Simulation summary

1. wurtzite AlN [P63mc], Y on Al's site next to interstitial N, charge +1, spin 1, about C1 symmetry, nucleus: N with 1 N at 1.25 Å, 2 Al at 1.81 to 2.30 Å and 1 Y at 2.31 Å, part of the defect and with the most spin: HSE06 p-projected spin magnetization within the atom's PAW sphere 0.622 electrons
2. α-quartz SiO2 [P3221], Cd on Si's site, charge +1, spin 3/2, about C1 symmetry, nucleus: O with 1 Si at 1.67 Å, with the most spin: HSE06 (remark: a lower, rearranged state exists) p-projected spin magnetization within the atom's PAW sphere 0.749 electrons